First-principles data

| formula | system | method | remark | In 3d5/2 relative binding energy (substrate line set to zero) [eV] |
|---|---|---|---|---|
| OH-terminated amorphous InGaZnO4 (6.9 OH nm⁻²) | surface In atom (bonded to 4 O, and to Cl of the adsorbate; 1.3 Å below the adsorbate-free surface's top heavy atom) beside reacted HCl (split into Cl (on In) and H (on O)), adsorbate coverage of 0.86 per nm² | HSE06 ΔSCF on r2SCAN+rVV10 geometries | its lab check passed, but had no case like this; one small patch, and a learned potential made the glass; the surface is metastable, as it has a lower form; other products may be lower | 0.68 |